YAuBi2 in No. 123, neutral Au-on-Bi antisite, 32-atom cell, from the pure elements by vdW-DF-cx (remark: doubtful: it includes the strain energy of another functional's geometry) => formation energy 0.15 eV
ZrNiAuAl in No. 187, neutral Au-site vacancy, 32-atom cell, from the pure elements by WC (remark: doubtful: it includes the strain energy of another functional's geometry) => formation energy 2.33 eV
Ta3Ru2Al in No. 123, neutral Ru-site vacancy, 24-atom cell, from the pure elements by PBEsol => formation energy 2.35 eV
Gd2SCl4 in No. 15, neutral Cl-site vacancy (next to 2 Gd), 28-atom cell, from the pure elements by PBEsol => formation energy 2.98 eV